- monoclinic InSc2Y3N6 [#8], lanthanum atom occupying an yttrium lattice site (site 2 of 3), 1 in 6: DFT (r2SCAN) unit-cell edge length a 17.37 Å, lattice parameter b 3.374 Å, cell length c 5.889 Å, avg. dopant–NN distance (6 neighbors) 2.475 Å, relative variation of the volume per atom 2.594 %
- rhombohedral Y2CI2 [#166]: r²SCAN+D3(BJ) unit-cell edge length a 3.857 Å, cell length c 31.39 Å, ρ 5.464 g/cm^3, ⟨dNN⟩ 2.788 Å, mean nearest-neighbour (NN) distance of carbon for a coordination number of 6 2.583 Å
- BiSeBr, arsenic atom occupying a selenium lattice site in a sheet, 1 in 12: DFT (r2SCAN) unit-cell edge length a 4.156 Å, vertical distance between the top and bottom atoms 3.496 Å, avg. dopant–NN distance (3 neighbors) 2.810 Å, areal strain based on area per atom 0.061 %
- orthorhombic Al2GaIn2As5 [#44]: hybrid DFT (HSE06) unit-cell edge length a 4.132 Å, lattice parameter b 4.135 Å, cell length c 29.28 Å, ρ 4.833 g/cm^3, ⟨dNN⟩ 2.505 Å, shortest interatomic distance 2.473 Å